tetragonal GdO4V [I4_1/amd] was studied in N12, where its largest on-site spin moment equals 6.752 μB.
A Ge dopant on a Sb site in orthorhombic BaInSb [Pnma] (1 out of 8) was studied in r2SCAN meta-GGA, where its substitutional energy equals 0.99 eV.
Within optB88-vdW, Ti4RhAg [P4/mmm] is found to have a calculated E_gap of 0.00 eV.
Within r2SCAN meta-GGA, monoclinic ordered In0.4Ga0.6As0.6Sb0.4 [Cm] is found to have a lattice parameter a of 14.16 Å, a unit-cell parameter b of 4.258 Å, a length of lattice vector c of 10.43 Å, a density ρ of 5.509 g cm⁻³, a ⟨dNN⟩ of 2.542 Å and a conventional unit cell angle β of 119.5 deg.